{"formula": "Cl_O in amorphous In-Zn oxide (In:Zn = 5:1)", "xc": "HSE06 (relaxed in HSE06)", "remark": "a learned potential made the glass; not checked against measurements; a lower hop is often missed; one hop doesn't show how mobile it is", "std. dev. over sites of the minimum single-hop Cl migration energy, charge state +1 [eV]": 0.71}
{"formula": "sapphire (alumina)", "case": "Si–O complex (Si_Al–Oᵢ), charge +1, C1 symmetry, local vibrational mode: the 2nd highest of 2, shared by the defect's O and Si", "xc": "HSE06 at r2SCAN's lattice", "remark": "its lab check passed, but had no case like this", "harmonic frequency [cm-1]": 947}
{"formula": "amorphous HfO₂ surface with OH at an areal density of 6.7 nm⁻²", "case": "C atom (in a molecule with no bond to the surface; bonded to 2 C; one of 2 alike) of intact adsorbed 3-hexyne, θ = 0.84 nm⁻²", "xc": "HSE06 ΔSCF on r2SCAN+rVV10 geometries", "remark": "its lab check passed, but had no case like this; one small patch, and a learned potential made the glass", "C 1s BE (vs. E_vac of the adsorbate-free surface, one-point calibration to experiment) [eV]": 289.24}
{"formula": "iridium", "sg": "Fm3̄m, #225", "case": "triangular Ir island of 10 atoms on the (111) surface, enclosed by square-microfacet (A) steps, one atom high on bulk lattice sites, without reconstruction, 6×6 slab supercell", "xc": "PBEsol", "relaxation energy (unrelaxed minus relaxed) [eV]": 1.28, "average bond length in the island [Å]": 2.610, "avg. height w.r.t. the clean terrace level [Å]": 2.12}